Simulation summary

FeB-type titanium monosilicide(010) slab, 5.5 Å film / DFT-r2SCAN / E_vac − EF: 4.1 eV
3R-molybdenum(IV) selenide, freestanding sheet, 1 layer / PET-OMat-S+D3(BJ) (machine-learned potential) / formation enthalpy: -0.6 eV atom⁻¹
Fe3Co2Al (space group P4/mmm), (110) surface, 3.9 Å film / DFT-PBE / E_vac − EF: 4.5 eV
Ga2NP (space group P3m1) / PET-OMat-S (machine-learned potential) / volume per atom: 16 Å³ per atom